First-principles data

HfTe2 (P-3m1); LDA; mean atomic volume 27 Å^3/atom
HfMoSe4 (P2/m); LDA; density of states within about 0.2 eV of the Fermi energy 0.597 states/eV per atom
HfSeTe (P3m1), at 2 GPa; PBE+D3(BJ); lattice constant a 3.736 Å; cell parameter along the c axis 6.224 Å; D_calc 8.499 g cm⁻³; ⟨dNN⟩ 2.717 Å; average Hf-site bond length (6 nearest neighbors) 2.753 Å
SrFe2ZrO6 (P4/mmm), at a pressure of 12 GPa; PBEsol; density of states within about 0.2 eV of the Fermi energy 0.535 states/eV per atom; spin polarization near the Fermi level -56.79 %; largest local spin magnetic moment μ_spin 1.439 Bohr magnetons